Calculated properties

[GGA-PBEsol] adsorbate-free Si(001)-(2x1), band of the antisymmetric C-H stretch of CH3 bonded to Si (2 modes per cell) at the reacting site after the step SiH3CH3(g) → SiH2CH3* + H* (at neighbouring atoms of two dimers in one row (bare Ge and bare Ge)), 2.4 nm² cell (remark: not checked against measurements; the product may have lower forms; rough, from few k-points): IIR per cell (in-plane, x + y) = 0.4 km/mol
[GGA-PBEsol] amorphous SiO2 with 4.1 OH per nm², band of the O-H stretch of hydrogen-bonded OH bonded to Si (the highest in wavenumber of 3 such; one mode per cell) at the reacting site before the step O-H* + O-Hf(C5H5)(NMe2)2* → (O)2Hf(C5H5)(NMe2)* + HNMe2 (earlier: HfCp(NMe2)3 binds at O-H and loses NMe2 as HNMe2), 1.5 nm² cell (remark: not checked against measurements; one small patch, and a learned potential made the glass): out-of-plane IR intensity per cell = 53 km/mol
[GGA-PBEsol] hydroxylated m-HfO2(-111) surface (OH coverage: 2.3 nm⁻² terminal, 2.3 nm⁻² bridging), band of the bend of OH bonded to Hf (one mode per cell) at the reacting site before the step (O)2HfCl2* + H2O → (O)2HfCl(OH)* + HCl (earlier: HfCl4 binds at O-H and loses Cl as HCl, then the grafted group loses Cl as HCl to another O-H), 1.3 nm² cell (remark: not checked against measurements): out-of-plane IR intensity per cell = 6.0 km/mol
[GGA-PBEsol] β-phase Si3N4 (10-10) surface with areal densities of 4.5 NH2/nm² and 4.5 NH/nm², band of the Si-N stretch of NH2 bonded to Si (mixed with the motion of the slab's own bonds; 3 modes per cell), 1.3 nm² cell (remark: not checked against measurements): out-of-plane IR intensity per cell = 200 km/mol
[rev-vdW-DF2] hydroxyl-terminated α-Al2O3(0001) (15.3 μ-OH/nm²), band of the Al-O stretch of OH bonded to two Al (mixed with the motion of the slab's own bonds; one mode per cell) at the reacting site after the step O-H* + SiCl4 → O-SiCl3* + HCl, 1.4 nm² cell (remark: not checked against measurements; the product may have lower forms; less sure, as it couples to atoms that were held): out-of-plane IR intensity per cell = 24 km/mol
[GGA-PBEsol] AlN(10-10) with 1 ML OH atop surface Al and 1 ML H atop surface N (one per site), band of the N-H stretch of weakly hydrogen-bonded NH bonded to three Al (6 modes per cell), 0.9 nm² cell (remark: not checked against measurements; rough, from few k-points): IIR per cell (in-plane, x + y) = 910 km/mol